{"formula": "Ca2Co6P5 (001)", "sg": "I4/mmm, No. 139", "case": "P-terminated, with 2 Co and P beneath", "xc": "r²SCAN", "electron work function [eV]": 5.01}